Sr3Ti2ZrO9 (space group P-3m1)
functional: PBEsol
orientationally averaged electronic relative permittivity εr,∞: 5.658
long-wavelength refractive index n∞ averaged over polarisation directions: 2.379
extraordinary minus ordinary refractive index: -0.004
lowest zone-center optical phonon frequency (negative if imaginary): -35.09 cm⁻¹

Ge6SiC (space group R3m)
functional: r²SCAN+rVV10
calculated Eg: 0.00 eV

Ti6O (space group Cmmm)
functional: PBEsol
resistivity ρ at 300 K: 40.6 μΩ·cm

MgIn2SeS2Te (space group P1), on the lattice of MgGa2SeS2Te
functional: r2SCAN
calculated lowest direct bandgap: 1.937 eV

Ca2Li3Ga (space group Cm)
functional: PET-OMat-S (machine-learned potential)
G_Hill: 12.01 GPa
E_Hill: 30.48 GPa
ν_VRH: 0.268
longitudinal sound speed in the polycrystalline material: 4.468 km/s
transverse sound velocity vt of the polycrystalline aggregate: 2.514 km/s
Debye temperature (elastic): 285.4 K

Mg2PAs3 (space group Cmc21)
functional: PBEsol
G_Hill: 17.44 GPa
E_Hill: 47.05 GPa
ν_VRH: 0.349
longitudinal sound speed in the polycrystalline material: 4.645 km/s
transverse sound velocity vt of the polycrystalline aggregate: 2.238 km/s

Si2GeSn (space group Fmm2)
functional: ωB97X
calculated lowest direct bandgap: 4.960 eV

NbRuSi (space group P4/nmm), on the lattice of NbCoSi
functional: r2SCAN
resistivity ρ at 300 K: 24.8 μΩ·cm